When a surface Ru atom (bonded to 6 Al and 4 Ru, and to O and C of the adsorbate; 0.1 Å above the adsorbate-free surface's top heavy atom) beside reacted Co(CO)3(NO) (split into C2CoNO3 (on Al and Ru) and CO (on Ru)) on bare RuAl(110) (coverage 1.00 per nm²) is calculated with r2SCAN ΔSCF on r2SCAN+rVV10 geometries (remark: its lab check passed, but had no case like this; its calibration, in a metal, may not carry over; other products may be lower), the Ru 3d5/2 core-level binding energy (CLBE, Fermi-level reference, aligned to one measured peak) is 278.76 eV.

When a surface Ru atom (bonded to 9 Ru, and to N of the adsorbate; level with the adsorbate-free surface's top heavy atom) beside intact adsorbed imidazole on pristine Ru(0001) (surface concentration Γ = 0.99 nm⁻²) is calculated with RPBE ΔSCF on r2SCAN+rVV10 geometries (remark: its lab check passed, but had no case like this), the Ru 3d5/2 core-level binding energy (CLBE, Fermi-level reference, aligned to one measured peak) is 279.85 eV and the Ru 3d5/2 binding energy shift relative to the substrate peak is -0.14 eV.